tetragonal Au₈Fe (I4/mmm) by r²SCAN -> total magnetic moment per atom 0.4 Bohr magnetons per atom